First-principles data

DFT-PBE predicts that CsCrON in No. 74 has a mass density of 4.91 g cm⁻³, a formation energy ΔE_cp relative to the most competing phases of 82 meV per atom, a cohesive energy of 4.37 eV per atom and a density of states at the Fermi level of 0.46 per eV per atom.